According to HSE06 hybrid DFT, amorphous Ga-Zn-O (Ga:Zn = 1:5) containing one interstitial N₂ molecule (Fermi level at the conduction band minimum, against N2 gas) (remark: a learned potential made the glass; not checked against measurements; without dispersion) has a standard deviation of the energy of formation at charge 0 across sites neighbouring voids of 0.38 eV. According to HSE06 hybrid DFT, one added water molecule, intact or split into two hydroxyls, in amorphous In-Ga oxide (In:Ga = 2:1) (Fermi level at the conduction band minimum, against water vapour) (remark: a learned potential made the glass; not checked against measurements, and a related check on crystals missed; without dispersion) has a SD of ΔH_f over void-adjacent sites, q = 0, 2 OH of 0.39 eV and a std. dev. of E_form over void-side sites for the whole molecule at q = 0 of 0.57 eV.